| formula | space group | system | method | remark | result |
|---|---|---|---|---|---|
| Al2InGaTe2SeS | Cm | - | r²SCAN+D3(BJ) | - | average distance between In and its 4 nearest neighbours 2.708 Å; average distance between Al and its 4 nearest neighbours 2.513 Å |
| AlGa₃N₄ | Cm | - | DFT (r2SCAN) | - | average distance between Al and its 4 nearest neighbours 1.900 Å; average distance between Ga and its 4 nearest neighbours 1.948 Å |
| In3AlP4 | R3m | +2.25% shear strain between [11-20] and [0001] | DFT (PBEsol) | without LO-TO splitting | ω_max(Γ) 429 cm⁻¹ |
| Cu₂ZnBr₄ | P4̄2m | at 1.5 GPa | PET-OMAD-S (machine-learned potential) | - | average volume per atom 23.2 Å³ per atom |
| MoV2S6 | R-3 | +0.8% uniaxial strain along [11-20] | r²SCAN+rVV10 | - | density of states within about 0.2 eV of the Fermi energy 0.583 states/eV per atom; E_strained − E_unstrained 0.618 meV per atom; tension-positive uniaxial stress 1.300 GPa |
| MgSc₂HfO₆ | R3 | - | HSE06+BSE | - | binding energy Eb of the lowest-energy direct exciton 0.993 eV; photon energy of the first optically allowed exciton resonance 5.437 eV; n_BSE(589 nm) 2.104 |
| Ba2Ca4P2SbAs | I4mm | - | M06-SX | doubtful: it includes the strain energy of another functional's geometry | E_mix (ref. BaCa₂PSb and BaCa₂PAs, both P4mm) 2.028 meV per atom |
| MoNi | P21/m | - | mBEEF | doubtful | mean Fermi velocity ⟨vF⟩ 3.411 10⁵ m/s |
| TaNi5 | F-43m | - | hybrid DFT (HSE06) | - | bulk elastic modulus 239 GPa |
| Ag₄Zn₂InGa | Cmmm | - | OFR2 | - | formation energy per atom 0.02 eV atom⁻¹ |
| BaCdH₂O₂F₂ | Pm | - | PBEsol+D3(BJ) | - | electron effective mass m* 0.46 m_0 |
| BeZnPbSiAs₄ | I4̄ | on the lattice of BeZnGeSiAs4 | DFT (r2SCAN) | doubtful: the gap is so narrow that the bands may be crossed or inverted | theoretical smallest valence-to-conduction band gap at the same k-point 0.957 eV |
| BaMgPt₂In | I4̄m2 | - | DFT (LDA) | - | density of states within about 0.2 eV of the Fermi energy 0.463 states/eV per atom |
| Zr₂AuZn | Pmm2 | - | hybrid DFT (HSE06) | - | theoretical band gap Eg 0.00 eV |
| La3Cu2 | Fmmm | - | HSE12s | - | theoretical band gap Eg 0.00 eV |
| Ga₂Al₂N₃P | Cmm2 | - | DFT (r2SCAN) | - | lattice parameter a 6.612 Å; lattice constant b 6.700 Å; unit-cell parameter c 4.683 Å; calculated density 4.265 g/cm³; mean distance to the closest neighbouring atom 1.994 Å |
| SrAgO₂ | P4/mmm | - | DFT (PBEsol) | - | density of states within about 0.2 eV of the Fermi energy 0.154 states/eV per atom; mean Fermi velocity ⟨vF⟩ 8.318 10⁵ m/s; shear modulus (VRH average) 51.76 GPa; Young's modulus (Voigt–Reuss–Hill average) 133.6 GPa; elastic stiffness c11 274.6 GPa; elastic stiffness c12 124.0 GPa |
| Ca₂ZnCdSi₂ | C2/m | - | SG4 | doubtful: the cell and its end members may not have kept one structure | E_mix (ref. CaZnSi and CaCdSi, both P63/mmc) 7.571 meV per atom |
| VW3CN3 | P3m1 | - | vdW-DF2 | - | density of states within about 0.2 eV of the Fermi energy 0.496 states/eV per atom |
| Ca₂ScAgO₄ | P4/mmm | - | MACE-MPA-0+D3(BJ) (machine-learned potential) | without LO-TO splitting | ω_max(Γ) 761 cm⁻¹ |
| W₂CSi | Pmm2 | - | DFT (PBEsol) | - | average volume per atom 12.9 Å³ per atom |
| Mn3Pt2 | P4/mmm | - | DFT (r2SCAN) | not the ground state; doubtful; without LO-TO splitting | ω_max(Γ) 262 cm⁻¹ |
| Ti₃WIn₂ | P4/mmm | - | PET-MAD-S 1.6 (machine-learned potential) | - | lowest zone-center optical phonon frequency (negative if imaginary) 79.73 cm⁻¹ |
| Nb₂Cr₃Mo | R3̄m | +1% biaxial strain in the (0001) plane, other dimensions held | PET-OMat-S (machine-learned potential) | - | lowest zone-center optical phonon frequency (negative if imaginary) 149.2 cm⁻¹ |
| L10 NiPd | - | - | LDA (VWN) | - | net magnetization 0.51 μB/atom |
| Sr₂LaYAg₂Se₆ | Cm | - | SevenNet-l3i5 (machine-learned potential) | without LO-TO splitting | ω_max(Γ) 180 cm⁻¹ |
| half-Heusler ZrPdSn | - | +1% biaxial strain in the (111) plane | GW (G0W0@PBEsol) | - | theoretical band gap Eg 0.59 eV |
| GaAlB₂As₄ | Cm | - | DFT (PBEsol) | - | bulk elastic modulus 96 GPa |
| ScAg5 | P-62m | - | hybrid DFT (HSE06) | - | theoretical band gap Eg 0.00 eV |
| YHBrI | P63mc | - | r²SCAN+D3(BJ) | without LO-TO splitting | ω_max(Γ) 1011 cm⁻¹ |
| Zn4SeS2Te | I-4 | -2% biaxial strain in the (100) plane | DFT (r2SCAN) | - | lowest zone-center optical phonon frequency (negative if imaginary) 73.03 cm⁻¹; one-third of the trace of the high-frequency dielectric tensor 6.358; directionally averaged long-wavelength refractive index 2.522 |
| Sr2Ca2Pb2P2BiSb | Cm | - | rMS-RPBEl | doubtful | harmonic average of the effective mass of holes over crystal directions 0.645 m_0 |